Calculated properties

[PBE] AgCuAl [Imm2]: lattice constant a = 3.123 Å, lattice constant b = 3.199 Å, lattice constant c = 8.887 Å, density = 7.420 g/cm³, mean distance to the nearest neighbour = 2.624 Å, shortest distance from Cu to its first shell of neighbours = 2.563 Å
[PBEsol] monoclinic GeSiN2O [No. 8], +0.5% uniaxial deformation along [100]: lattice constant a = 5.674 Å, lattice constant b = 9.130 Å, lattice constant c = 5.006 Å, density = 3.707 g/cm³, mean distance to the nearest neighbour = 1.721 Å, shortest distance from N to its first shell of neighbours = 1.724 Å
[PBE] trigonal FeCo2 [No. 164]: lattice constant a = 2.509 Å, lattice constant c = 6.176 Å, density = 8.570 g/cm³, mean distance to the nearest neighbour = 2.479 Å
[r²SCAN] tetragonal Ba3HfSn2O9 [No. 123], -1% (001) biaxial strain: lattice constant a = 4.109 Å, lattice constant c = 12.47 Å, density = 7.661 g/cm³, mean distance to the nearest neighbour = 2.229 Å, shortest distance from Ba to its first shell of neighbours = 2.906 Å, longest distance from Ba to its first shell of neighbours = 2.936 Å